Computed values

KSbF$_6$ (Fm$\bar{3}$m, No. 225) | HSE06@PBE | calculated E$_g$ (direct): 7.835 eV